Computed values

According to r2SCAN+rVV10, a free-standing 2D crystal of monoclinic Hf5SSe8Te (No. 8) (2-layer slab) has a cleavage energy of 0.30 J m⁻². According to PET-OMAD-S+D3(BJ) (machine-learned potential), a free-standing 2D crystal of monoclinic ordered MoS0.6Se1.4 (No. 8) (2-layer slab) has a cleavage energy of 0.88 J m⁻².